Computed values

When an O atom (bonded to H and C, and to Si of the surface; donating an H bond to F) of intact adsorbed MeOH on α-quartz SiO2(0001) with 9.7 F per nm² (at a coverage of 0.70/nm²) is calculated with r²SCAN ΔSCF on r²SCAN+rVV10 geometries (remark: not checked against measurements), the O 1s BE shift from O bonded to H and C in methanol vapor is 1.15 eV, the initial-state part of the O 1s shift (relative to O bonded to H and C in gaseous MeOH) is 2.42 eV and the final-state (screening) part of the O 1s shift (relative to O bonded to H and C in gaseous MeOH) is -1.27 eV.

We ran PBEsol ΔSCF on HSE06 geometries on an O atom (bonded to 2 Ge at 1.74 to 1.77 Å with an angle of 129°; 4.2 Å from the defect's centre; at the interface) at a Ge dangling bond (backed by three Ge) (charge -1; 1.1 Å into the Ge from the interface) in a stack of Ge(001) with an overlayer of GeO2 (remark: atoms' shifts narrowly missed their lab check; one small model of the interface) and found that its O 1s core-level shift relative to the same atom in the defect-free structure is -0.20 eV, its initial-state contribution to the O 1s core-level shift relative to the same atom without the defect is -0.18 eV and its contribution of final-state screening to the oxygen 1s XPS shift compared with the same atom without the defect is -0.02 eV.

When a hydroxyl's O at interstitial H (charge -1; with two electrons trapped on metals) in a-InGaZnO (In:Ga:Zn = 2:1:1) is calculated with r²SCAN ΔSCF (remark: a learned potential made the glass; without the cell's charged background, about 0.2 eV higher per unit of positive charge; most sites may ionize in a larger cell; some sites aren't minima in HSE06; most sites include a lasting rearrangement of the glass; most sites are probably less stable than at charge +1), the average O 1s binding energy shift of 33 sites with respect to the O average in the defect-free film is 1.11 eV, the O 1s BE shift vs. the defect-free film's O mean (lowest of 33 sites) is 0.13 eV, the Eb(O 1s, highest of 33 sites) − Eb(O 1s, defect-free film mean) is 2.46 eV and the ΔEB(O 1s) averaged over the 6 sites with a first coordination shell of 2 In and 1 Zn, measured from the mean O value in the film without defects is 1.19 eV.

We ran HSE06 ΔSCF on r²SCAN+rVV10 geometries on an O atom (in C12H9Co2O6; bonded to C; one of 3 alike) of reacted dicobalt hexacarbonyl tert-butylacetylene (split into C12H9Co2O6 (on N and Si) and H (on N)) on bare (0001) β-Si3N4 (at a coverage of 0.67/nm²) (remark: not checked against measurements; the surface is metastable, as it has a lower form; other products may be lower; less sure, as electrons probably drifted into a level that the hole pulls down) and found that its core-level O 1s binding-energy shift (relative to O bonded to C in gaseous CCTBA) is -1.05 eV.

We ran r²SCAN ΔSCF on an O atom (neighbours Ga at 1.85 Å (which has 4 O), Zn at 1.93 Å (4 O), Zn at 2.09 Å (3 O), Zn at 2.13 Å (3 O); 3.22 Å from the defect) at an O vacancy (charge 0; the missing O was bonded to 1 Ga and 3 Zn; nearest metals Zn at 1.5 Å, Zn at 1.6 Å, Zn at 1.9 Å, Ga at 1.9 Å and Zn at 3.7 Å) in Ga-Zn-O in the amorphous phase (Ga:Zn at. ratio 1:1) (remark: not checked against measurements; a learned potential made the glass) and found that its O 1s core-level binding energy shift relative to the O average in the defect-free film is -0.45 eV.

We ran r²SCAN ΔSCF on the complex formed by the copper interstitial and a scandium dopant on a hafnium site (Cu(i)–Sc(Hf)) in monoclinic HfO2 (charge -2, atom: O with 1 Cu at 2.00 Å, 2 Hf at 2.11 to 2.12 Å, 1 Sc at 2.12 Å and 1 O at 2.55 Å, 2.0 Å from the defect) (remark: such values missed their lab check) and found that its O 1s BE shift referenced to the same crystallographic site in the pristine host is -0.82 eV, its O 1s core-level binding energy shift relative to the average over O sites in the perfect crystal is -1.07 eV, its initial-state O 1s binding-energy shift with respect to the corresponding site in the pristine crystal is -0.38 eV and its core-hole screening component of the oxygen 1s XPS chemical shift vs. the same crystallographic site in the defect-free crystal is -0.44 eV.

We ran r²SCAN ΔSCF on an O atom (neighbours Ga at 1.85 Å (which has 4 O), In at 2.19 Å (6 O), In at 2.22 Å (4 O); 3.24 Å from the defect) at an O vacancy (charge 0; the missing O was bonded to 3 In and 1 Zn; nearest metals In at 1.9 Å, Zn at 1.9 Å, In at 2.1 Å, In at 3.2 Å and Zn at 3.5 Å) in a-InGaZnO (In:Ga:Zn = 3:2:1) (remark: not checked against measurements; a learned potential made the glass; it may ionize in a larger cell) and found that its O 1s core-level binding energy shift relative to the O average in the defect-free film is -0.64 eV.

We ran PBEsol ΔSCF on r²SCAN geometries on the complex formed by an yttrium dopant on an aluminum site and a carbon dopant on an aluminum site (Y(Al)–C(Al)) in α-Al2O3 (charge +1, atom: O with 1 C at 1.30 Å, 1 Al at 2.02 Å and 1 Y at 2.38 Å, 1.3 Å from the defect) (remark: such values missed their lab check) and found that its O 1s core-level shift relative to the perfect crystal is 2.78 eV.

We ran r²SCAN ΔSCF on an O atom (neighbours Ga at 1.81 Å (which has 4 O), Zn at 1.95 Å (4 O), Zn at 1.95 Å (4 O); 3.18 Å from the defect) at an O vacancy holding one H (charge +1; as H on metal; the missing O was bonded to 1 Ga and 3 Zn; nearest metals Zn at 1.7 Å, Zn at 2.1 Å, Zn at 2.2 Å, Ga at 3.0 Å and Zn at 3.4 Å) in Ga-Zn-O in the amorphous phase (Ga:Zn at. ratio 1:5) (remark: not checked against measurements; a learned potential made the glass; without the cell's charged background, about 0.2 eV higher per unit of positive charge) and found that its O 1s core-level binding energy shift relative to the O average in the defect-free film is -0.36 eV.

We ran r²SCAN ΔSCF on r²SCAN+rVV10 geometries on an O atom (bonded to S) of intact adsorbed MeSO3H on hydroxylated monoclinic ZrO2(-111), with 4.5 bridging OH per nm² (coverage 0.75 per nm²) (remark: not checked against measurements; at best metastable, as a reacted form is lower; a bond of the surface opens) and found that its core-level O 1s binding-energy shift (relative to O bonded to S in gaseous MeSO3H, 1.43 Å from its heavy neighbour) is -1.51 eV, its initial-state part of the O 1s shift (relative to O bonded to S in gaseous MeSO3H, 1.43 Å from its heavy neighbour) is -0.31 eV and its final-state (screening) part of the O 1s shift (relative to O bonded to S in gaseous MeSO3H, 1.43 Å from its heavy neighbour) is -1.20 eV.

We ran LAK ΔSCF on r²SCAN geometries on an O atom (neighbours In at 2.14 Å (which has 5 O), In at 2.15 Å (5 O), In at 2.26 Å (6 O), In at 2.40 Å (5 O); 2.37 Å from the defect) at an O vacancy (charge +2; the missing O was bonded to 4 In; nearest metals In at 2.1 Å, In at 2.2 Å, In at 2.5 Å, In at 2.6 Å and Zn at 3.4 Å) in a-InGaZnO (In:Ga:Zn = 10:1:1) (remark: not checked against measurements; a learned potential made the glass; without the cell's charged background, about 0.2 eV higher per unit of positive charge) and found that its O 1s core-level binding energy shift relative to the O average in the defect-free film is 0.21 eV.

When an O atom (neighbours Ga at 1.85 Å (which has 4 O), Ga at 1.87 Å (3 O), Zn at 1.93 Å (4 O); 2.94 Å from the defect) at an O vacancy holding one H (charge -1; as H on metal; the missing O was bonded to 3 Ga; nearest metals Ga at 1.7 Å, Ga at 1.8 Å, Ga at 2.2 Å, Zn at 2.9 Å and Ga at 3.1 Å) in Ga-Zn-O in the amorphous phase (Ga:Zn at. ratio 2:1) is calculated with HSE06 ΔSCF on r²SCAN geometries (remark: not checked against measurements; a learned potential made the glass; metals trap two of the electrons; without the cell's charged background, about 0.2 eV higher per unit of positive charge), the O 1s core-level binding energy shift relative to the O average in the defect-free film is -0.55 eV.

We ran PBEsol ΔSCF on r²SCAN geometries on the complex formed by the hydrogen interstitial and an indium dopant on a gallium site (H(i)–In(Ga)) in monoclinic Ga2O3 (charge +1, on the Ga site with 6 O at 1.94 to 2.07 Å, atom: O with 1 H at 1.00 Å, 2 Ga at 1.93 to 2.12 Å and 1 In at 2.26 Å, 1.0 Å from the defect) (remark: such values missed their lab check) and found that its O 1s BE shift referenced to the same crystallographic site in the pristine host is 2.19 eV and its O 1s core-level binding energy shift relative to the average over O sites in the perfect crystal is 1.97 eV.

When an O atom (neighbours Ga at 1.83 Å (which has 4 O), Ga at 1.85 Å (4 O), In at 2.09 Å (6 O); 3.5 Å from the defect) at an O vacancy (charge +2; the missing O was bonded to 1 In and 2 Ga; nearest metals In at 2.4 Å, Ga at 2.5 Å, Ga at 2.6 Å, Ga at 2.8 Å and Ga at 3.2 Å) in amorphous In-Ga oxide (In:Ga = 1:2) is calculated with LAK ΔSCF on r²SCAN geometries (remark: not checked against measurements; a learned potential made the glass; includes a lasting rearrangement of the glass; without the cell's charged background, about 0.2 eV higher per unit of positive charge), the O 1s core-level binding energy shift relative to the O average in the defect-free film is 0.06 eV.

When an O atom (bonded to 3 Al at 1.78 to 2.05 Å; 2.3 Å from the defect's centre; 3.4 Å into the amorphous Al2O3 from the interface at the Ga face (0001) of Al0.25Ga0.75N) at an O vacancy (charge 0; 2.7 Å into the amorphous Al2O3 from the interface at the Ga face (0001) of Al0.25Ga0.75N) in a stack of Al2O3 layer on the (0001) surface of Al0.25Ga0.75N is calculated with HSE06 ΔSCF (remark: atoms' shifts narrowly missed their lab check; one small model of the interface; the glass has partly ordered; atoms move off their sites), the ΔEB(O 1s) referenced to the average line position inside the a-Al2O3 layer without the defect is -0.50 eV.

When the complex formed by an yttrium dopant on a hafnium site and a titanium dopant on a hafnium site (Y(Hf)–Ti(Hf)) in ZrHfO4 (Pc, #7) (polar orthorhombic phase, Hf and Zr in alternate (001) planes, charge -1, atom: O with 1 Ti at 1.82 Å, 1 Zr at 2.24 Å and 1 Y at 2.34 Å, 1.8 Å from the defect) is calculated with PBEsol ΔSCF on r²SCAN geometries (remark: such values missed their lab check), the O 1s BE shift referenced to the same crystallographic site in the pristine host is -0.18 eV and the O 1s core-level binding energy shift relative to the average over O sites in the perfect crystal is -0.41 eV.

We ran HSE06 ΔSCF on r²SCAN geometries on an O atom (of a hydroxyl; neighbours In at 2.22 Å (which has 6 O), In at 2.23 Å (6 O); H at 0.968 Å; 0.97 Å from the defect) at interstitial H (charge -1; as a hydroxyl; nearest metals In at 2.5 Å, In at 2.6 Å, In at 2.8 Å, In at 2.9 Å and In at 3.3 Å) in In-Zn-O in the amorphous phase (In:Zn at. ratio 1:2) (remark: a learned potential made the glass; metals trap two of the electrons, and in HSE06 such forms are almost never as stable as charge +1; includes a lasting rearrangement of the glass; without the cell's charged background, about 0.2 eV higher per unit of positive charge) and found that its O 1s core-level binding energy shift relative to the O average in the defect-free film is 1.48 eV.

We ran PBEsol ΔSCF on r²SCAN geometries on the complex formed by an oxygen-site vacancy and an aluminum dopant on a lanthanum site (V(O)–Al(La)) in A-La2O3 (charge +2, on the O site with 6 La at 2.73 Å and the O site with 4 La at 2.37 to 2.45 Å, atom: O with 1 Al at 1.80 Å and 3 La at 2.45 to 3.00 Å, 1.8 Å from the defect) (remark: such values missed their lab check) and found that its O 1s BE shift referenced to the same crystallographic site in the pristine host is 0.44 eV and its O 1s core-level binding energy shift relative to the average over O sites in the perfect crystal is 0.56 eV.

We ran HSE06 ΔSCF on an O atom (bonded to 2 Si at 1.62 Å with an angle of 128°; 3.6 Å from the defect's centre; 2.8 Å into the amorphous SiO2 from the interface) at a Si dangling bond (backed by three Si, a model of the Pb1 centre) with Al in place of the Si (charge 0; 0.8 Å into the Si from the interface) in a stack of Si(001) with an overlayer of SiO2 (remark: atoms' shifts narrowly missed their lab check; one small model of the interface) and found that its ΔEB(O 1s) referenced to the average line position inside the a-SiO2 layer without the defect is -0.15 eV.

When an O atom (bonded to 2 Si of the surface) of reacted SOCl2 (split into Cl2S (with no bond to the surface) and O (on Si)) on Si(100)-(2×1), with one Cl on each dimer atom (coverage 0.85 per nm²) is calculated with HSE06 ΔSCF on r²SCAN+rVV10 geometries (remark: not checked against measurements; other products may be lower), the O 1s binding energy shift relative to O bonded to S in gas-phase SOCl2 is -2.07 eV.

We ran LAK ΔSCF on r²SCAN geometries on an O atom (of a hydroxyl; neighbours Ga at 1.85 Å (which has 4 O), Zn at 2.11 Å (5 O); H at 0.980 Å; 0.98 Å from the defect) at interstitial H (charge -1; as a hydroxyl; nearest metals Ga at 2.3 Å, Zn at 2.5 Å, Zn at 2.8 Å, Ga at 2.9 Å and In at 2.9 Å) in a-InGaZnO (In:Ga:Zn = 2:3:1) (remark: a learned potential made the glass; it may ionize in a larger cell; metals trap two of the electrons, and in HSE06 such forms are almost never as stable as charge +1; without the cell's charged background, about 0.2 eV higher per unit of positive charge) and found that its O 1s core-level binding energy shift relative to the O average in the defect-free film is 1.31 eV.

We ran r²SCAN ΔSCF on HSE06 geometries on an O atom (bonded to 1 Al at 1.77 Å, 1 Hf at 2.10 Å and 1 Zr at 2.10 Å; 4.8 Å from the defect's centre; 0.1 Å into the orthorhombic Hf0.5Zr0.5O2 from the interface) at interstitial O (charge -2; 3.4 Å into the amorphous Al2O3 from the interface) in a stack of orthorhombic-phase (100) Hf0.5Zr0.5O2 on top of a-Al2O3 (remark: atoms' shifts narrowly missed their lab check; one small model of the interface; the alloy is an ordered stand-in; includes a wider rearrangement of the stack; a lower structure may be missing) and found that its O 1s core-level shift relative to the same atom in the defect-free structure is -0.34 eV.

When the O atom (of those within 4 Å) whose 1s level changes most at interstitial H (charge -1) in amorphous In-Ga-Zn oxide (In:Ga:Zn = 1:1:2) is calculated with HSE06 ΔSCF on r²SCAN geometries (remark: not checked against measurements; a learned potential made the glass; without the cell's charged background, about 0.2 eV higher per unit of positive charge; some sites include a lasting rearrangement of the glass; most sites probably have a lower form), the ΔEB(O 1s) averaged over the 3 sites with a first coordination shell of 1 In and 2 Ga, measured from the mean O value in the film without defects is 0.01 eV and the O 1s XPS binding-energy shift from the element's average in the defect-free film (mean over the 5 sites with a bonding environment of 1 In, 1 Ga and 1 Zn) is -0.64 eV.

When an added O atom (bonded to 1 Pt at 2.00 Å and 2 Hf at 2.06 to 2.07 Å; 1.9 Å into the monoclinic HfO2(010) from the electrode's outer plane) at interstitial O (1.9 Å into the monoclinic HfO2(010) from the electrode's outer plane) in a stack of monoclinic HfO2(010) between Pt(111) electrodes is calculated with r²SCAN ΔSCF (remark: atoms' shifts narrowly missed their lab check; one small model of the interface; the shift's zero is unsure by a few tenths of an eV), the O 1s binding energy minus its mean over atoms 3 to 5.5 Å from the metal in monoclinic HfO2(010) without the defect is -0.83 eV.